First-principles data

r²SCAN+rVV10 shifted to the HSE06 gap gives Ba2N2Te (C2/c) a static index of refraction (electronic only) of 2.61, an ε$_∞$ of 6.83, an optical constant n at 589 nm of 2.59, a zero-frequency electronic birefringence Δn(0) of 0.585, a birefringence at 589 nm of 0.767 and a direct-transition absorption onset at α = 1 × 10⁴ cm⁻¹ of 1.41 eV.
r²SCAN+rVV10 shifted to the HSE06 gap gives NbSeSCl2 (P-1) a static index of refraction (electronic only) of 2.47, an ε$_∞$ of 6.11, an optical constant n at 589 nm of 2.65, a zero-frequency electronic birefringence Δn(0) of 0.164, a birefringence at 589 nm of 0.250 and a direct-transition absorption onset at α = 1 × 10⁴ cm⁻¹ of 2.51 eV.
r²SCAN+rVV10 shifted to the HSE06 gap gives Tl3OI (P63/mmc) a static index of refraction (electronic only) of 2.76, an ε$_∞$ of 7.60, an optical constant n at 589 nm of 3.20, a zero-frequency electronic birefringence Δn(0) of 0.200, a birefringence at 589 nm of 0.269 and a direct-transition absorption onset at α = 1 × 10⁴ cm⁻¹ of 1.86 eV.
r²SCAN+rVV10 shifted to the HSE06 gap predicts that Na3MnTi2Te6 (C2/m) has a static index of refraction (electronic only) of 3.58, an ε$_∞$ of 12.8, an optical constant n at 589 nm of 3.09, a zero-frequency electronic birefringence Δn(0) of 0.975, a birefringence at 589 nm of 0.120 and a direct-transition absorption onset at α = 1 × 10⁴ cm⁻¹ of 0.69 eV.
r²SCAN+rVV10 shifted to the HSE06 gap predicts that lead(IV) sulfide (#58) has a static index of refraction (electronic only) of 2.95, an ε$_∞$ of 8.69, an optical constant n at 589 nm of 2.92, a zero-frequency electronic birefringence Δn(0) of 0.582, a birefringence at 589 nm of 0.466 and a direct-transition absorption onset at α = 1 × 10⁴ cm⁻¹ of 1.62 eV.
r²SCAN shifted to the HSE06 gap gives Ca3Si3O8(OH)2 (P-1) a static index of refraction (electronic only) of 1.63, an ε$_∞$ of 2.66, an optical constant n at 589 nm of 1.64, a zero-frequency electronic birefringence Δn(0) of 0.020, a birefringence at 589 nm of 0.021 and an Abbe number of 71. As measured, it has a refractive index of 1.64 (rosenhahnite, at 589 nm, triclinic).
r²SCAN+rVV10 shifted to the HSE06 gap gives C17H15CdNO6 (C2/c, #15) a static index of refraction (electronic only) of 1.77, an ε$_∞$ of 3.13, an optical constant n at 589 nm of 1.82, a zero-frequency electronic birefringence Δn(0) of 0.377, a birefringence at 589 nm of 0.435 and an Abbe number of 22.
r²SCAN+rVV10 shifted to the HSE06 gap gives B2 rubidium iodide a static index of refraction (electronic only) of 1.82, an ε$_∞$ of 3.30, an optical constant n at 589 nm of 1.86, an Abbe number of 26, a direct-transition absorption onset at α = 1 × 10⁴ cm⁻¹ of 4.85 eV and a calculated energy difference ΔE (absorption onset minus band gap) of 0.29 eV. Measurements on RbI (Fm-3m) find a refractive index of 1.647 (single crystal, at 589 nm, 298 K) and an electronic permittivity of 2.6 (table mostly at 300 K).